DFT results

Na14Mg2Te9 in P-3, vacant Te site, Wyckoff site 1a, (x, y, z) = (0, 0, 0), atomic chemical potentials minimizing the defect formation energy
functional: r2SCAN+rVV10 with HSE06 band edges
remark: further charges may be stable
formation energy E_f of the defect with charge +2 for a Fermi level at the top of the valence band: -1.68 eV
formation energy E_f of the defect with charge +1 for a Fermi level at the top of the valence band: -0.13 eV
formation energy E_f of the defect with charge 0 for a Fermi level at the top of the valence band: 2.13 eV

zinc-blende InP in F-43m, interstitial Pd, in the growth that favours it most
functional: r2SCAN+rVV10 with HSE06 band edges
remark: further charges may be stable
formation energy E_f of the defect with charge +3 for a Fermi level at the top of the valence band: 2.25 eV
formation energy E_f of the defect with charge +2 for a Fermi level at the top of the valence band: 1.78 eV
formation energy E_f of the defect with charge +1 for a Fermi level at the top of the valence band: 1.35 eV
formation energy E_f of the defect with charge 0 for a Fermi level at the top of the valence band: 1.63 eV

C14H10N6S4Zn in P2_12_12, vacant S site, 4c site at fractional coordinates (0.25, 0.56, 0.21), chemical potentials from the compound's predicted decomposition products
functional: r2SCAN+rVV10 with HSE06 band edges
formation energy E_f of the defect with charge 0 for a Fermi level at the top of the valence band: 1.17 eV

AsTeSe in C2/m, As vacancy, in the growth that favours it most
functional: r2SCAN+rVV10 with HSE06 band edges
remark: further charges may be stable
formation energy E_f of the defect with charge 0 for a Fermi level at the top of the valence band: 0.92 eV
formation energy E_f of the defect with charge -1 for a Fermi level at the top of the valence band: 0.93 eV
formation energy E_f of the defect with charge -3 for a Fermi level at the top of the valence band: 0.97 eV

orthorhombic ZnSiN2 in Pna2_1, Al replacing Zn, under the most favorable growth conditions for the defect
functional: r2SCAN with HSE06 band edges
formation energy E_f of the defect with charge +1 for a Fermi level at the top of the valence band: -2.49 eV
formation energy E_f of the defect with charge 0 for a Fermi level at the top of the valence band: 2.31 eV

PtS in P42/m, V on Pt's site, site 2c at 0 0.5 0, in the growth that favours it most
functional: r2SCAN with HSE06 band edges
remark: further charges may be stable
formation energy E_f of the defect with charge +3 for a Fermi level at the top of the valence band: 0.84 eV
formation energy E_f of the defect with charge +1 for a Fermi level at the top of the valence band: 0.33 eV

α-GeS, Li replacing Ge, under the most favorable growth conditions for the defect
functional: r2SCAN+rVV10 with HSE06 band edges
formation energy E_f of the defect with charge +1 for a Fermi level at the top of the valence band: 1.55 eV
formation energy E_f of the defect with charge 0 for a Fermi level at the top of the valence band: 1.01 eV
formation energy E_f of the defect with charge -1 for a Fermi level at the top of the valence band: 1.06 eV

ZnBe3Se4 in P-43m, Ce replacing Zn, under the most favorable growth conditions for the defect
functional: r2SCAN with HSE06 band edges
formation energy E_f of the defect with charge +2 for a Fermi level at the top of the valence band: 1.17 eV
formation energy E_f of the defect with charge +1 for a Fermi level at the top of the valence band: 1.57 eV
formation energy E_f of the defect with charge 0 for a Fermi level at the top of the valence band: 4.42 eV
formation energy E_f of the defect with charge -1 for a Fermi level at the top of the valence band: 7.93 eV
formation energy E_f of the defect with charge -2 for a Fermi level at the top of the valence band: 11.79 eV
formation energy E_f of the defect with charge -3 for a Fermi level at the top of the valence band: 15.26 eV